First-principles data

Calculations on Mn1 Si1 Ta4 (P4/mcc) with DFT-PBEsol yield a ΔHf of -0.31 eV/atom.
With r²SCAN+D3(BJ), we obtain for Hf1 S3 Se3 Ti1 Zr1 (R3) a ΔHf of -1.62 eV/atom.
With DFT (r2SCAN), we obtain for Al1 Rh12 Ti3 (Fmm2) a ΔHf of -0.56 eV/atom.
With r²SCAN-L, we obtain for Mo2 P3 (C2/m) (remark: doubtful: it includes the strain energy of another functional's geometry) a ΔHf of -0.49 eV/atom.
Calculations on Hf2 Ni1 Pd1 Ti2 (Pmn2_1) with DFT-PBEsol yield a ΔHf of -0.36 eV/atom.
Calculations on B1 Pd6 Y2 (R-3m) with vdW-DF3-opt2 (remark: doubtful: it includes the strain energy of another functional's geometry) yield a ΔHf of -0.85 eV/atom.
Calculations on Au1 La1 (Pnma) with DFT-PBEsol yield a ΔHf of -0.79 eV/atom.
With MACE-MPA-0 (machine-learned potential), we obtain for Co1 Fe3 Mn1 Ni1 (P4mm) a ΔHf of 0.03 eV/atom.
Calculations on In3 Ni1 Rh2 Y3 (P-62m) with PET-OMat-S (machine-learned potential) yield a ΔHf of -0.68 eV/atom.
Calculations on Ni5 Ru1 (Amm2) with SevenNet-0 (machine-learned potential) yield a ΔHf of 0.07 eV/atom.
Calculations on As1 Se3 Ti3 (P6_3/m) with hybrid DFT (HSE06) (remark: doubtful: it includes the strain energy of another functional's geometry) yield a ΔHf of -1.25 eV/atom.
Calculations on Al1 Ga1 In4 P4 Sb2 (Cm) with PET-OMAD-S (machine-learned potential) yield a ΔHf of -0.20 eV/atom.
Calculations on Cu3 Ga4 Ge1 Sr2 (P-4m2) with SevenNet-0 (machine-learned potential) yield a ΔHf of -0.35 eV/atom.
Calculations on Zn2ZrF8 (C2/m) with hybrid DFT (HSE06) yield a ΔHf of -3.09 eV/atom.
Calculations on Ba12AlZn2 (I4/m) with r²SCAN+SOC (remark: doubtful: it includes the strain energy of another functional's geometry) yield a ΔHf of -0.08 eV/atom.
Calculations on Bi1 La4 Mg4 O2 Sb3 (Amm2) with DFT (r2SCAN) yield a ΔHf of -1.49 eV/atom.
With PET-OMAD-S (machine-learned potential), we obtain for Au1 Cu1 Si2 Y1 (I-4m2) a ΔHf of -0.67 eV/atom.
With DFT (LDA), we obtain for Ca4 Ge3 Pt4 Si1 (R3) (remark: doubtful: it includes the strain energy of another functional's geometry) a ΔHf of -0.88 eV/atom.
With r²SCAN+SOC, we obtain for ordered Hf0.4Zr0.6N (I4/mmm) (remark: doubtful: it includes the strain energy of another functional's geometry) a ΔHf of -1.92 eV/atom.
With hybrid DFT (HSE06), we obtain for Pb2CdSSe2 (I4mm) a ΔHf of -0.58 eV/atom.
Calculations on Bi1 Ga1 H1 Rb1 (P3m1) with DFT (r2SCAN) yield a ΔHf of -0.35 eV/atom.
Calculations on Al4 Co1 Ru7 Ta4 (P-43m) with hybrid DFT (HSE06) (remark: doubtful: it includes the strain energy of another functional's geometry) yield a ΔHf of -0.95 eV/atom.
Calculations on Ga2 Mo1 Ti3 (Cmmm) with TM (remark: doubtful: it includes the strain energy of another functional's geometry) yield a ΔHf of -0.51 eV/atom.
Calculations on Al2 Fe1 La1 O6 (R3) with DFT (r2SCAN) (remark: not the ground state) yield a ΔHf of -2.93 eV/atom.
Calculations on AgInHfS3 (Cmcm) with DFT (r2SCAN) (remark: doubtful: it includes the strain energy of another functional's geometry) yield a ΔHf of -1.07 eV/atom.
Calculations on Au3 O6 Tl1 (C2/m) with SevenNet-0+D3(BJ) (machine-learned potential) yield a ΔHf of -0.28 eV/atom.
Calculations on Al2 Nb2 Ti3 (R-3m) with DFT-PBEsol yield a ΔHf of -0.23 eV/atom.
With DFT-PBEsol, we obtain for Au2 Sn2 Sr1 (P4/nmm) a ΔHf of -0.59 eV/atom.
Calculations on F6 Sr1 Zn2 (C2/m) with DFT (LDA) yield a ΔHf of -3.16 eV/atom.
Calculations on Pt1 Ru2 W1 (Cmcm) with DFT-PBEsol yield a ΔHf of -0.25 eV/atom.
Calculations on ordered InAs0.6Sb0.4 (C2/m) with hybrid DFT (HSE06) (remark: doubtful: it includes the strain energy of another functional's geometry) yield a ΔHf of -0.04 eV/atom.
With DFT-PBEsol, we obtain for Cd1 Ge1 K2 S1 Se3 (Cm) a ΔHf of -0.81 eV/atom.